Simulation summary

At the r2SCAN level, hexagonal Be₃MoN₃ in P6₃/mmc, no. 194 shows an energy of formation of -0.92 eV per atom. Measurements on ZrI2 (phase not stated) find a formation enthalpy of -259.41 kJ/mol, or -0.89619 eV/atom (298 K). According to r2SCAN+rVV10, orthorhombic zirconium diiodide in Pnma, no. 62 has an energy of formation of -1.05 eV per atom. According to PBE, rhombohedral Eu₃Pt₇B₂ in R3̄m, no. 166 has an energy of formation of -0.86 eV per atom. Experiment gives K2SnBr6 (phase not stated) a formation enthalpy of -1218 kJ/mol (298 K). At the PBEsol level, monoclinic potassium hexabromostannate in P2₁, no. 4 shows an energy of formation of -1.16 eV per atom. At the PBE level, CaNiC2 in P41 shows an energy of formation of -0.18 eV per atom. At the r2SCAN+rVV10 level, tetragonal PbBiTh₄N₄ in P4/mmm, no. 123 shows an energy of formation of -1.66 eV per atom. According to r2SCAN, orthorhombic Ta₃B₈ in Cmmm, no. 65 has an energy of formation of -0.62 eV per atom. According to r2SCAN, hexagonal CuMn₃Te₃Br in P6₃/mmc, no. 194 has an energy of formation of -0.49 eV per atom. At the r2SCAN+rVV10 level, hexagonal sodium zinc antimonide in P6₃/mmc, no. 194 shows an energy of formation of -0.39 eV per atom. At the r2SCAN level, LaAgAs2 in P4/nmm shows an energy of formation of -0.94 eV per atom. According to r2SCAN, triclinic NbPdP₈ in P1̄, no. 2 has an energy of formation of -0.28 eV per atom. At the r2SCAN+rVV10 level, monoclinic Cs₂KNiO₄ in P2₁/m, no. 11 shows an energy of formation of -1.23 eV per atom.